DFT results

With HSE06-D3//r2SCAN+rVV10, we obtain for HNMe2 adsorbed on amorphous SiO2 with 4.1 F per nm² (non-dissociative adsorption, θ = 0.69 nm⁻²) (remark: not checked against measurements; one small patch, and a learned potential made the glass; the surface is metastable, as it has a lower form) an adsorption energy (negative if bound) of -0.73 eV.

With r2SCAN+rVV10, we obtain for AlMeCl2 adsorbed on bare C54-TiSi2(001) (non-dissociative adsorption, θ = 0.64 nm⁻²) (remark: not checked against measurements; the thin slab distorts; counts from the monomer, though the vapour can be largely dimers; the surface is metastable, as it has a lower form; at best metastable, as a reacted form is lower in r2SCAN+rVV10) an adsorption energy (negative if bound) of -2.61 eV.

With RPBE-D3//r2SCAN+rVV10, we obtain for AsH3 adsorbed on fluorinated α-Al2O3(0001), with 15.3 bridging F per nm² (coverage 0.73 per nm², intact) (remark: not checked against measurements) an adsorption energy (negative if bound) of -0.19 eV.

Calculations on SiMe3(OMe) adsorbed on bare RuAl(110) (non-dissociative adsorption, θ = 1.00 nm⁻²) with rev-vdW-DF2 (remark: the same calculation in r2SCAN+rVV10 missed its lab check; at best metastable, as a reacted form is lower in r2SCAN+rVV10) yield an adsorption energy (negative if bound) of -0.85 eV.

Calculations on SiCl4 adsorbed on GaN(0001), with H on three in four of the top Ga atoms (non-dissociative adsorption, θ = 0.95 nm⁻²) with RPBE-D3//r2SCAN+rVV10 (remark: not checked against measurements; the slab has an unscreened polarization field; at best metastable, as a reacted form is lower in r2SCAN+rVV10; a bond of the surface opens) yield an adsorption energy (negative if bound) of -0.56 eV.

With optB88-vdW//rev-vdW-DF2, we obtain for CO2 on Ru(0001) with 11.8 preadsorbed O atoms per nm² (slab cell with a surface area of 1.02 nm²) (remark: the same calculation in rev-vdW-DF2 missed its lab check on clean surfaces) an adsorption energy E_ads (negative = bound) of -0.29 eV.

Calculations on EtSH adsorbed on β-Si3N4(0001) with 6.0 NH2 and 6.0 NH per nm² (non-dissociative adsorption, θ = 0.67 nm⁻²) with HSE06-D3//r2SCAN+rVV10 (remark: not checked against measurements) yield an adsorption energy (negative if bound) of -0.46 eV.

Calculations on SiCl2 adsorbed on Ni/Si-terminated NiSi(010) (axes b < a < c) with RPBE//rev-vdW-DF2 (remark: the same calculation in rev-vdW-DF2 missed its lab check) yield an adsorption energy E_ads (negative = bound) of -1.91 eV and a ΔE_form with HCl, SiH4 and H2 gases as the energy reference of -1.99 eV.